First-principles data

Q: What does RPBE-D3//r2SCAN+rVV10 give for SiMe4 adsorbed on bare Si0.5Ge0.5(100), with buckled dimers (p(2×2)) (not dissociated, surface concentration 0.82E14 cm-2) (remark: the same calculation in r2SCAN+rVV10 missed its lab check; one random arrangement of the alloy)?
A: The ΔE_ads (negative means binding) is -0.44 eV.

Task: estimate the HSE06 on r2SCAN geometries result for a Ga atom (neighbours O at 1.81, 1.83, 1.89 and 1.89 Å; nearest metal Ga at 2.99 Å; 4.85 Å from the defect) at an O vacancy holding one H (charge 0; as H on metal; the missing O was bonded to 2 Ga; nearest metals Ga at 1.6 Å, Ga at 1.9 Å, Ga at 2.6 Å, In at 3.2 Å and Ga at 3.5 Å) in amorphous indium gallium oxide with an atomic In:Ga ratio of 1:2 (remark: a learned potential made the glass; it may ionize in a larger cell; this form is never the stable one in HSE06).
Answer: s contribution to the local spin moment in the PAW sphere 0.004 electrons, α minus β p-electron population in the atom's PAW sphere 0.003 electrons and d-orbital spin population in the atom's PAW sphere 0.001 electrons

Q: What does DFT (r2SCAN) give for a free-standing (0001) slab, 1.11 nm thick, of MoP (molybdenum monophosphide) (space group P-6m2, hexagonal) (7 atomic layers thick, P-terminated top and bottom, current in the [1-100] direction at 300 K) (remark: not checked against measurements; very sensitive to the Fermi level)?
A: The G_ball/W is 3.82 G₀/nm, the specific ballistic conductance Gb/A is 0.266 ×10¹⁵ S/m², the ballistic conductance per area normalized to the bulk value is 0.448 and the conductivity ratio σ/σ_bulk assuming equal, constant relaxation times is 0.254.

Task: estimate the transition-state theory on rev-vdW-DF2//r2SCAN+rVV10 (no better than guessing on published processes) result for the initial uptake of tricarbonyl(trimethylenemethane)ruthenium after the inhibitor butanal (100 Pa; a full layer wherever it stays) on clean ruthenium (0001) versus OH-terminated amorphous Al2O3 (7.2 OH/nm²) (precursor pressure at the surface 10 Pa) (remark: this method missed its lab check on sticking probabilities; first steps on ideal surfaces, not a film's selectivity; one patch of a glass that a learned potential made; the limits are for a further step that takes 1 s or no time; the slab has a lower form; this approach missed its lab check on selectivity; uptake on Al2O3 is rough; uptake on Ru(0001) may be too high).
Answer: lower bound on the base-10 logarithm of the uptake rate on Ru(0001) relative to Al2O3 at 150 °C -2.9, lower bound on the base-10 logarithm of the uptake rate on Ru(0001) relative to Al2O3 at 250 °C -2.2, lower bound on the base-10 logarithm of the uptake rate on Ru(0001) relative to Al2O3 at 350 °C -1.8, log10(uptake rate on Ru(0001) / uptake rate on Al2O3) at 150 °C, upper limit 0.9, log10(uptake rate on Ru(0001) / uptake rate on Al2O3) at 250 °C, upper limit 0.9 and log10(uptake rate on Ru(0001) / uptake rate on Al2O3) at 350 °C, upper limit 1.7

Task: estimate the rev-vdW-DF2 on r2SCAN+rVV10 geometries result for Pt single atom on divacancy-defective freestanding h-BN monolayer (remark: the same calculation in r2SCAN+rVV10 missed its lab check).
Answer: binding energy at the most stable site, relative to the free atom (positive = bound) 8.19 eV, ETS − E_free atom for penetration through the sheet -7.93 eV, most favorable site energy, adatom on the perfect sheet as reference -6.40 eV and saddle-point energy for permeation through the sheet, relative to an adatom on the pristine sheet -6.14 eV

Task: estimate the DD-RSH-CAM result for a Cr interstitial defect in 4H-carborundum (remark: a lower state may be missing; this method missed its lab check).
Answer: highest stable charge state 3 e

Task: estimate the scalar-relativistic MP2 result for an isolated pair of neutral He and Te atoms (lowest electronic state found, relative to the separate atoms) (remark: not checked against measurements).
Answer: interatomic potential energy U(r) at r = 2.4 Å 0.341 eV, interatomic potential energy U(r) at r = 2.6 Å 0.175 eV, interatomic potential energy U(r) at r = 2.8 Å 0.085 eV and interatomic potential energy U(r) at r = 3 Å 0.039 eV

Q: What does PBE0-D3(BJ)//ωB97X-D3(BJ) give for the gas-phase electron-impact dissociative ionization WCl + e⁻ → W⁺ + Cl + 2e⁻ (remark: not checked against measurements; includes a large, rough spin-orbit shift)?
A: The 0 K thermochemical threshold energy is 12.00 eV.

Task: estimate the ωB97M-V//ωB97X-D3(BJ) result for the reaction IrO4(g) + e⁻ → IrO3⁺(g) + O(g) + 2e⁻ (remark: not checked against measurements).
Answer: 0 K thermochemical threshold energy 12.64 eV

Q: What does HSE06 on r2SCAN geometries (VASP) give for the O interstitial at an extrinsic (111) SF in Si (elemental silicon) (space group Fd-3m, cubic) (net charge 0 e) (remark: not checked against measurements)?
A: The energy of segregation to the preferred site within or next to the fault (negative when segregation is favored) is -0.040 eV.

Q: What does ωB97X-D3(BJ) give for the gas-phase protolysis Ir(acac)(CO)2 + N2H4 → Ir(NH2NH)(CO)2 + Hacac (Hacac: acetylacetone (enol), acac: acetylacetonate)?
A: The activation entropy at 298 K and 1 bar relative to the separated reactants on the singlet surface is -161.9 J/(mol K) and the ΔE_ZPE (singlet TS minus separated reactants) is 0.2 kJ/mol.

Q: What does transition-state theory on HSE06-D3(BJ)//r2SCAN+rVV10 give for H2 adsorbed on amorphous HfO2 with 6.7 OH per nm², carrying the product of O-H* + MoO2Cl2 → O-MoO2Cl* + HCl (1.19 nm² cell, gas at 10 Pa) (remark: not checked against measurements; one patch of a glass that a learned potential made)?
A: The common logarithm of the fraction of sites occupied by the intact molecule at equilibrium at 250 °C, disregarding reactions is -7.1.

Task: estimate the HSE06 ΔSCF result for an N atom (bonded to 1 H at 1.02 Å and 2 Si at 1.74 to 1.75 Å; 2.1 Å from the defect's centre; 2.0 Å into the amorphous Si3N4 from the interface at the Ga face (0001) of GaN) at an N vacancy (charge +1; 3.7 Å into the amorphous Si3N4 from the interface at the Ga face (0001) of GaN) in a stack of GaN capped with Si3N4 on its polar surfaces (remark: atoms' shifts narrowly missed their lab check; one small model of the interface; includes a wider rearrangement of the stack; includes this model's interface dipole).
Answer: N 1s XPS chemical shift relative to the average binding energy inside defect-free GaN 0.88 eV

Q: What does DFT (r2SCAN) give for 3C-SiC:Al (F-43m, 1.56% of Si sites, [Al] = 7.6×10²⁰ cm⁻³) (regularly spaced neutral dopants, constrained to the pristine r2SCAN cell, no SO coupling) (remark: not checked against measurements)?
A: The doping-induced shift of the lowest sublevel of the split valence band edge is -0.342 eV, the weight of the lowest split VBM level in the spectral function is 9 %, the doping-induced shift of the second-lowest sublevel of the split valence band edge is 0.070 eV and the weight of the second-lowest split VBM level in the spectral function is 90 %.

Q: What does RPBE//r2SCAN+rVV10 give for the reaction Br(g) → Br(surface) on initially bare Ag(100), after adsorbing 12.0 Br per nm² (1.33 nm² cell) (remark: r2SCAN+rVV10 missed its lab check; a rebuilt layer, which a real surface needn't reach)?
A: The mean differential reaction energy over the range from zero to this coverage is -1.95 eV.

Q: What does transition-state theory on HSE06-D3(BJ)//r2SCAN+rVV10 give for the reaction C2H5O* → C2H4 + O* + H* at a full inhibitor layer of ethanol (bound by EtOH + OH* → C2H5O* + H2O; 4.5 per nm²) on m-ZrO2(-111) hydroxylated with 4.5 bridging OH nm⁻² (supercell area of 1.33 nm²) (remark: r2SCAN+rVV10 missed its lab check on layers' densities and losses)?
A: The log10(net TOF / s⁻¹) at 150 °C, without competing reactions is -6.8, the log10(net TOF / s⁻¹) at 250 °C, without competing reactions is -3.1, the log10(net TOF / s⁻¹) at 350 °C, without competing reactions is -0.5 and the log10(net TOF / s⁻¹) at 450 °C, without competing reactions is 1.4.